Computed values

Compound  System  Method  Remark  Stable charge with the Fermi level at the VBM of monolayer WS2 [e]  Stable charge with the Fermi level at the CBM of monolayer WS2 [e]
V_O + N near the interface of amorphous HfO2 on single-layer WS2  1.1 Å from interface 1 on the amorphous HfO2 side  r2SCAN+rVV10  one site in one model; shallow levels aren't counted  1  -1